Calculated properties

compound  space group  functional  remark  energy of mixing from InGaP2 and InGaSb2 in the R3m structure [meV/atom]
Ga2In2SbP3  R3m  DFT-PBE  doubtful: the cell and its end members may not have kept one structure  21.17